DFT results

ZnBeO2 (I-42d, tetragonal), (110) facet, 4.6 Å thin film
functional: HSE06@PBE
electron affinity: 3.23 eV

GeSSe (P3m1, trigonal), 2D sheet, thickness of 2 layers
functional: r²SCAN
remark: doubtful
electron affinity: 5.54 eV

BiSbI5Br, 2D sheet
functional: HSE06
remark: doubtful
electron affinity: 3.93 eV

ordered HgS0.2Se0.4Te0.4 (R3m, rhombohedral), (11-20) facet, 4.5 Å thin film
functional: PBE
electron affinity: 4.14 eV

wolframite-type TaScO4, (001) facet, 10.1 Å thin film
functional: WC
electron affinity: 3.34 eV

Sn3PbO4 (P4mm, tetragonal), 2D sheet, thickness of 2 layers
functional: HSE06@PBE
remark: doubtful
electron affinity: 2.45 eV

BiAgO2 (C2/m, monoclinic), (010) facet, 3.5 Å thin film
functional: HSE06
electron affinity: 2.55 eV

ScBiSb2Te6, sheet
functional: PBE
remark: doubtful
electron affinity: 4.47 eV

ordered Hf0.5Ti0.5Si0.5Ge0.5Te4, 2D sheet
functional: r²SCAN
remark: doubtful
electron affinity: 4.10 eV

ordered GaTe0.5Se0.5 (R3m, rhombohedral), 2D sheet, layer count 1
functional: PBEsol+D3
remark: doubtful
electron affinity: 4.12 eV

MgGeAs2 (Pna21, orthorhombic), (010) facet, 4.2 Å thin film
functional: SCAN
electron affinity: 4.17 eV

LiZnSb (P63mc), (11-20) surface, 4.3 Å film
functional: PBE
electron affinity: 3.20 eV

Pb4SnS5 (I4/mmm), (100) surface, 8.5 Å film
functional: PBE
electron affinity: 3.30 eV

ScNbP2Br2 (Pm), sheet, 2 layers
functional: LDA
remark: doubtful
electron affinity: 5.02 eV

hexagonal La2O3, (11-20) facet, 7.8 Å thin film
functional: PBEsol
electron affinity: 1.21 eV
experiment: La2O3 (P-3m1): electron affinity = 1.9 eV

ordered Hf0.5Ti0.5O2 (I-4m2, tetragonal), (100) facet, 5.8 Å thin film
functional: HSE06
electron affinity: 3.46 eV

ordered Bi2S0.5Se0.5Te2 (C2/m, monoclinic), 2D sheet, layer count 1
functional: LDA
electron affinity: 4.51 eV

InScO3 (R3c, rhombohedral), (11-20) facet, 8.0 Å thin film
functional: LDA
electron affinity: 4.45 eV

MgSiO3 ilmenite, (10-11) facet, 8.0 Å thin film
functional: PBE+D3(BJ)
electron affinity: 2.11 eV

β-Si3N4, (0001) facet, 5.9 Å thin film
functional: PBE+D3(BJ)
electron affinity: 3.88 eV
experiment: Si3N4 (amorphous): electron affinity = 2 eV

ordered Hf0.5Zr0.5O2 (Pc, monoclinic), (010) facet, 10.1 Å thin film
functional: PBEsol
electron affinity: 3.67 eV

SnSiGe (Cm, monoclinic), (010) facet, film thickness: 4.2 Å, termination: H
functional: PBE0
electron affinity: 2.47 eV

ZrPbBr6 (P312, trigonal), 2D sheet, thickness of 2 layers
functional: LDA
electron affinity: 4.52 eV

SnGeO4 (I41md), (110) surface, 7.0 Å film
functional: PBE
electron affinity: 6.29 eV

cubic BaCl2, (111) facet, 4.2 Å thin film
functional: HSE06@PBE
electron affinity: 1.67 eV

ordered In0.5Ga0.5As0.5Sb0.5 (P3m1, trigonal), (11-20) facet, 6.4 Å thin film
functional: LDA
electron affinity: 4.81 eV

ordered SnS1.5Se0.5 (Imm2, orthorhombic), (110) facet, 10.5 Å thin film
functional: PBE+D3(BJ)
electron affinity: 5.12 eV

ordered Sn0.5Ge0.5Se0.5Te0.5 (Cm, monoclinic), (010) facet, 4.2 Å thin film
functional: PBE
electron affinity: 3.84 eV

AlHfN2F (P-6m2), (11-20) surface, 10.0 Å film
functional: PBE0@PBE
electron affinity: 3.07 eV

AgLaO2 (R-3m, rhombohedral), (11-20) facet, 5.7 Å thin film
functional: PBE+D3
electron affinity: 1.65 eV

Rb2BrI (P4/mmm), (110) surface, 17.7 Å film
functional: WC
electron affinity: 1.73 eV

SnPbSe2 (P4/nmm, tetragonal), (100) facet, 4.3 Å thin film
functional: HSE06
electron affinity: 3.26 eV